Crystal & Space group & Case & Theory & Remark & Result \\
\hline
Sr$_4$CdO$_5$ & C2/m, monoclinic & - & PET-MAD-S 1.6 (machine-learned potential) & - & bulk modulus 94 GPa \\
In$_2$Sb$_2$B$_3$N$_7$ & Imm2, orthorhombic & - & PET-OMat-S (machine-learned potential) & - & energy of formation 0.21 eV/atom \\
CrNiSb$_2$ & P6$_3$/mmc, hexagonal & on the lattice of NiWSb2 & HSE06 hybrid DFT & - & computed band gap 0.00 eV \\
CsInI3 & R-3 & +1.5% biaxial strain in the (0001) plane & CHGNet 0.3.0 (machine-learned potential) & - & energy relative to the unstrained cell 0.572 meV/atom; mean in-plane stress, positive in tension 0.127 GPa \\
Ir$_3$Si$_2$ & P-3m1, trigonal & - & HSE06 hybrid DFT & - & computed band gap 0.00 eV \\
Sc$_4$SbTe$_4$ & C2/m, monoclinic & -2% uniaxial strain along [001] & DFT (PBEsol) & - & density of states within about 0.2 eV of the Fermi level 0.300 states/eV per atom; energy relative to the unstrained cell 2.084 meV/atom; uniaxial stress, positive in tension -1.277 GPa \\
Cr$_2$NaK$_3$F$_{12}$ & P-4m2, tetragonal & - & PBE+U & - & largest spin moment on one atom 2.000 μB \\
CO$_2$ & P4$_2$/mnm, tetragonal & started as P41212 & DFT-LDA & doubtful: it includes the strain energy of another functional's geometry & energy relative to the P42/mnm structure 0.43 meV/atom \\
W$_4$CrSc & Cm, monoclinic & - & r2SCAN meta-GGA & - & computed band gap 0.00 eV \\
RuPtAg2Al4 & P4mm & - & RPA@PBEsol & doubtful: it includes the strain energy of another functional's geometry & energy of formation -0.46 eV/atom \\
Re$_2$Nb$_2$S$_5$Te$_3$ & P3m1, trigonal & -2% biaxial strain in the (0001) plane & PBEsol+DMFT & - & largest lasting moment of a d shell in the paramagnet 0.210 μB; largest instantaneous moment of a d shell 1.692 μB; mass enhancement of the quasiparticles 1.065 \\
AlRh$_4$Nb & F-43m, cubic & - & HSE06 hybrid DFT & - & volume 15.0 Å³/atom \\